Computed values

rhombohedral Sc2IrNi3 (R-3m, rhombohedral)
functional: SOGGA
D(E) averaged from about 0.4 eV below to about 0.4 eV above EF: 0.888 states/eV per atom

tetragonal Mn3Co5Ni2 (P4mm, tetragonal)
functional: GGA-PBEsol
remark: not the ground state
D(E) averaged from about 0.4 eV below to about 0.4 eV above EF: 1.395 states/eV per atom
spin polarization ratio near the Fermi energy: -4.17 %
G_VRH: 132.2 GPa
VRH-averaged elastic modulus E: 334.6 GPa
elastic modulus C11: 440.5 GPa
elastic modulus C12: 58.49 GPa

hexagonal Y3Rh3In2 (P63/mcm, hexagonal), neutral vacant yttrium site, cell size N_atoms = 32
functional: OFR2
D(E) averaged from about 0.4 eV below to about 0.4 eV above EF: 0.630 states/eV per atom

Mo2V2S3Te5 (P3m1), neutral Te-on-S antisite (site 3 of 3), 36-atom cell
functional: SOGGA
D(E) averaged from about 0.4 eV below to about 0.4 eV above EF: 0.391 states/eV per atom
spin polarization ratio near the Fermi energy: -19.45 %
total spin moment per cell: 4.841 μ_B
largest atomic spin magnetic moment: 0.846 μ_B

rhombohedral Ag4GeSb3Te8 (R-3m, rhombohedral), bromine-on-tellurium substitution (next to 3 Ag and 3 Sb), 1-in-16 replacement
functional: MS-PBEl
D(E) averaged from about 0.4 eV below to about 0.4 eV above EF: 0.289 states/eV per atom

Hf2GeAs3 (P-4m2), neutral As vacancy (5-fold site), 24-atom cell
functional: r²SCAN
D(E) averaged from about 0.4 eV below to about 0.4 eV above EF: 0.269 states/eV per atom

CoNi3Cu4 (Fmm2)
functional: r²SCAN
D(E) averaged from about 0.4 eV below to about 0.4 eV above EF: 0.874 states/eV per atom
spin polarization ratio near the Fermi energy: -59.15 %
largest atomic spin magnetic moment: 2.020 μ_B
mixing enthalpy with respect to Pmma NiCu and Pmma CoCu: 8.442 meV per atom

cubic Fe12SiGe3 (Pm-3m, cubic)
functional: TM
D(E) averaged from about 0.4 eV below to about 0.4 eV above EF: 0.825 states/eV per atom
spin polarization ratio near the Fermi energy: -1.81 %
largest atomic spin magnetic moment: 2.598 μ_B

Zr6Al2P (P-62m)
functional: HSE
D(E) averaged from about 0.4 eV below to about 0.4 eV above EF: 0.668 states/eV per atom

orthorhombic V3Co13 (Amm2, orthorhombic)
functional: GGA-PBEsol
remark: doubtful
D(E) averaged from about 0.4 eV below to about 0.4 eV above EF: 1.284 states/eV per atom
spin polarization ratio near the Fermi energy: -23.86 %
largest atomic spin magnetic moment: 1.358 μ_B

orthorhombic Sc2WBiO8 (Cmmm, orthorhombic), neutral vacant scandium site, cell size N_atoms = 24
functional: mBEEF
D(E) averaged from about 0.4 eV below to about 0.4 eV above EF: 0.472 states/eV per atom

rhombohedral Zr3NbS8 (R-3m, rhombohedral), neutral vacant sulfur site (next to 1 Nb and 2 Zr), cell size N_atoms = 24
functional: HISS
remark: doubtful: the cell, or its vacuum, may be too small for this result
D(E) averaged from about 0.4 eV below to about 0.4 eV above EF: 0.287 states/eV per atom

tetragonal Ti4NbGa3 (I4/mcm, tetragonal)
functional: r2SCAN+D3(BJ)-ATM
D(E) averaged from about 0.4 eV below to about 0.4 eV above EF: 0.734 states/eV per atom
spin polarization ratio near the Fermi energy: -5.82 %
largest atomic spin magnetic moment: 0.594 μ_B

trigonal HfV8Mo3 (P3m1, trigonal)
functional: rMS-RPBEl
D(E) averaged from about 0.4 eV below to about 0.4 eV above EF: 0.805 states/eV per atom

alpha-Ti3C2Si, zinc-on-titanium substitution (6-fold site), 1-in-24 replacement
functional: DFT-LDA
D(E) averaged from about 0.4 eV below to about 0.4 eV above EF: 0.296 states/eV per atom

tetragonal Sr2Zn4AlSn3 (P-4m2, tetragonal)
functional: r²SCAN
D(E) averaged from about 0.4 eV below to about 0.4 eV above EF: 0.218 states/eV per atom

hexagonal Ti4ZnGeC2 (P-6m2, hexagonal), boron-on-carbon substitution, 1-in-8 replacement
functional: r²SCAN
D(E) averaged from about 0.4 eV below to about 0.4 eV above EF: 0.481 states/eV per atom

tetragonal Sc2AgGa2 (P4/mbm, tetragonal), neutral vacant gallium site, cell size N_atoms = 30
functional: GGA-PBEsol
D(E) averaged from about 0.4 eV below to about 0.4 eV above EF: 0.680 states/eV per atom

trigonal LuCuIn (P31m, trigonal)
functional: optB88-vdW
D(E) averaged from about 0.4 eV below to about 0.4 eV above EF: 0.422 states/eV per atom

L12 Fe3Ge, bismuth-on-iron substitution, dopant: Bi, 8.33%
functional: GGA-PBEsol
D(E) averaged from about 0.4 eV below to about 0.4 eV above EF: 1.120 states/eV per atom
spin polarization ratio near the Fermi energy: -40.00 %
total spin moment per cell: 22.48 μ_B
largest atomic spin magnetic moment: 2.300 μ_B

monoclinic Mg3RhZn8 (Cm, monoclinic)
functional: r²SCAN
D(E) averaged from about 0.4 eV below to about 0.4 eV above EF: 0.223 states/eV per atom

monoclinic W2SiN (P2, monoclinic)
functional: rev-vdW-DF2
D(E) averaged from about 0.4 eV below to about 0.4 eV above EF: 0.395 states/eV per atom

MgAu5Al2 (Cmmm)
functional: LAK
D(E) averaged from about 0.4 eV below to about 0.4 eV above EF: 0.224 states/eV per atom

cubic PdAl (P213, cubic), nickel-on-aluminum substitution, 1-in-16 replacement
functional: HISS
D(E) averaged from about 0.4 eV below to about 0.4 eV above EF: 0.303 states/eV per atom